| Formula | Space group | Case | Functional | Result |
|---|---|---|---|---|
| Zr4MoIn3 | P4/mmm | neutral Mo-on-Zr antisite (12-fold site), 32-atom cell | OFR2 | density of electronic states g(E) within roughly 0.4 eV on either side of the Fermi level 0.677 states/eV per atom |
| Bi2YbO4I | P4/mmm | neutral missing Bi atom (v_Bi), 32-atom cell | PBEsol | density of electronic states g(E) within roughly 0.4 eV on either side of the Fermi level 1.737 states/eV per atom |
| Mn2FePtNi4Pd4 | P1 | - | r²SCAN | density of electronic states g(E) within roughly 0.4 eV on either side of the Fermi level 0.545 states/eV per atom; spin polarization near the Fermi level -45.86 %; largest single-site spin moment (m_max) 4.011 μB; mixing enthalpy with respect to Cm Mn2FePtNi8 and Cm Mn2FePtPd8 37.88 meV/atom |
| fluorite-type PtAl2 | Fm-3m | Li substituting for Al, 1 in 16 | HSE06 | density of electronic states g(E) within roughly 0.4 eV on either side of the Fermi level 0.338 states/eV per atom |
| Sc5Si3 | P63/mcm | Rh at the Sc position (Rh_Sc) (8-fold site), 1 in 20 | HSE06 | density of electronic states g(E) within roughly 0.4 eV on either side of the Fermi level 0.448 states/eV per atom |
| L12 Ni3Mn | Pm-3m | Pb at the Mn position (Pb_Mn), 1 in 8 | PBEsol | density of electronic states g(E) within roughly 0.4 eV on either side of the Fermi level 1.114 states/eV per atom; spin polarization near the Fermi level 12.44 %; total spin magnetic moment of the cell 33.43 μB; largest single-site spin moment (m_max) 3.225 μB |
| CoTa2 | I4/mcm | Hf at the Ta position (Hf_Ta), 1 in 16 | TM | density of electronic states g(E) within roughly 0.4 eV on either side of the Fermi level 0.939 states/eV per atom |
| SnGe3 | R-3m | Al substituting for Sn, 1 in 8 | optB88-vdW | density of electronic states g(E) within roughly 0.4 eV on either side of the Fermi level 0.134 states/eV per atom |
| Nb2Ti3CN4 | I4mm | neutral missing N atom (v_N) (site 2 of 4), 50-atom cell | PBEsol | density of electronic states g(E) within roughly 0.4 eV on either side of the Fermi level 0.394 states/eV per atom |
| AgAu2Pd9 | P4/mmm | - | PBEsol | density of electronic states g(E) within roughly 0.4 eV on either side of the Fermi level 1.256 states/eV per atom; modulus of rigidity (Hill average) 57.27 GPa; polycrystalline Young's modulus (Hill) 156.2 GPa; elastic constant C11 235.6 GPa; elastic constant C12 168.1 GPa; elastic constant C13 170.2 GPa |
| NiCoGe4 | Fmmm | - | HSE06 | density of electronic states g(E) within roughly 0.4 eV on either side of the Fermi level 0.266 states/eV per atom |
| Cu2Ag7 | C2/m | neutral missing Ag atom (v_Ag) (site 4 of 4), 27-atom cell | LDA | density of electronic states g(E) within roughly 0.4 eV on either side of the Fermi level 0.270 states/eV per atom |
| Cu5La | F-43m | neutral missing Cu atom (v_Cu) (16-fold site), 24-atom cell | r²SCAN | density of electronic states g(E) within roughly 0.4 eV on either side of the Fermi level 0.459 states/eV per atom |
| Ni12U2P7 | P-6 | - | PBEsol | density of electronic states g(E) within roughly 0.4 eV on either side of the Fermi level 1.022 states/eV per atom; largest single-site spin moment (m_max) 1.521 μB |
| Al2Zr3 | P42/mnm | Hf at the Zr position (Hf_Zr) (site 2 of 3), 1 in 24 | HSE06 | density of electronic states g(E) within roughly 0.4 eV on either side of the Fermi level 0.746 states/eV per atom |
| AlAuCa | Pnma | - | PBEsol | density of electronic states g(E) within roughly 0.4 eV on either side of the Fermi level 0.450 states/eV per atom |